Calculated properties

Y6C2O2N (P-3m1, #164)
functional: r2SCAN
net magnetic moment μ: 0.03 Bohr magnetons per atom

WSc6O12 (R-3, #148)
functional: HSE06
calculated lowest direct bandgap: 4.93 eV
calculated energy gap including spin-orbit interaction: 4.72 eV
D_calc: 5.00 g cm⁻³
energy above the convex hull of competing phases: 5 meV atom⁻¹

MoZn3O4 (P42/mmc, #131)
functional: r2SCAN+U
incompressibility: 145 GPa

Zn2HgRb2GeTe6 (C2/c, #15), (112) face
functional: r2SCAN+rVV10
γ_surf: 0.32 J m-2

Mg3HgTe4 (I-42m), carriers: electrons
functional: full matrix elements in PBEsol, on HSE06's bands
electron mobility calculated with full electron–phonon matrix elements: 400 cm²/Vs

Ca4MgAl10C10 (C2/m)
functional: HSE06
calculated band gap: 1.81 eV

Hf4Rb3CsGe3O16 (P1, #1)
functional: r2SCANh
calculated band gap: 4.65 eV

Na2YInSe4 (P2/c)
functional: r2SCAN
volume: 24.8 Å³ per atom

Zn2P2O7 (P-1, #2)
functional: r2SCAN, harmonic
frequency of the lowest-lying optic mode at the Brillouin-zone centre (r²SCAN, imaginary taken as negative): 82 cm^-1
r2SCAN wavenumber of the highest optical mode at Γ excluding the non-analytical term: 1137 cm^-1
lowest wavenumber of the cell-doubling phonons calculated with r2SCAN (negative if imaginary): -33 cm^-1
r2SCAN imaginary soft-mode frequency (most negative value, 0 if none): -33 cm^-1
highest lattice vibrational frequency from the r2SCAN meta-GGA: 1241 cm^-1

Mg2Ti3AlB12 (P6/mmm)
functional: r2SCAN
calculated band gap: 0.00 eV

Nb2MgCu4Te8 (I-42m, #121)
functional: strained cells' stresses (r2SCAN)
input longitudinal modulus for the AMSET calculation: 37 GPa

Y5NbMo2O16 (P2/c)
functional: PBEsol
volume: 12.3 Å³ per atom